Computed values

Task: estimate the PET-MAD-S 1.6+D3(BJ) (machine-learned potential) result for InGa3Te2S2 (P3m1) (shear strain of +2.25% between the [1-100] and [11-20] directions).
Answer: strain energy 1.014 meV/atom and tangential stress 0.579 GPa

Q: What does PBEsol give for Na3Ca3AsSb2 (P-62m) (remark: doubtful)?
A: The ⟨ε_∞⟩ is 9.741 and the directionally averaged long-wavelength refractive index is 3.121.